Simulation summary

According to rev-vdW-DF2//PBE0-D3(BJ), the gas-phase reaction CH3CHCCCH2 → CH3CCCCH + H2 (remark: the same calculation in ωB97M-V missed its lab check on main-group barriers) has an Eyring activation enthalpy at 298 K (single step) of 306.3 kJ mol⁻¹.